Calculated properties

Fe on Ga's site next to Mg on Ga's site in wurtzite GaN [P63mc] (charge -1, spin 5/2, about Cs symmetry) was studied in HSE06, where its sum of Fe atomic spin populations equals 4.12 electrons, its sum of Ga atomic spin populations equals 0.10 electrons, its sum of Mg atomic spin populations equals 0.01 electrons and its sum of N atomic spin populations equals 0.77 electrons.